Simulation summary

Formula	System	Theory	Remark	Thermodynamic transition level ε(+1/-1) relative to the Si valence band maximum [eV]	Separation of the Si conduction-band bottom from the +1/-1 charge-state transition level, E_CBM − ε [eV]	Thermodynamic transition level ε(+1/-1) relative to the valence band maximum of amorphous HfSiO4 [eV]	Separation between the amorphous HfSiO4 conduction-band edge and the +1/-1 trap level, EC − Et [eV]
interstitial H near the interface of HfSiO4 on Si(001)	0.2 Å into the amorphous HfSiO4 from interface 1, the upper (001) face of Si against HfSiO4, bonded to 1 Hf + 1 Si at charge +1, bonded to 1 Si at charge -1	HSE06 hybrid DFT	one site in one model; one charge is only metastable; includes a wider rearrangement of the stack; not converged with the cell's size; this method missed its lab check	1.23	-0.11	3.99	1.91